DFT results

| formula | case | functional | remark | Bader charge of Ge (ground state) [e] | Bader charge of Ge (with the core hole, counting its charge) [e] |
|---|---|---|---|---|---|
| bare (100)-oriented germanium surface with asymmetric dimers in a primitive (2×2) pattern | surface Ge atom (bonded to 3 Ge, and to F of the adsorbate; 0.4 Å below the adsorbate-free surface's top heavy atom) beside reacted XeF2 (split into Xe (with no bond to the surface) and 2 × F (on Ge)), surface coverage 0.78 nm⁻² | r2SCAN on r2SCAN+rVV10 geometries | other products may be lower | 0.62 | 0.43 |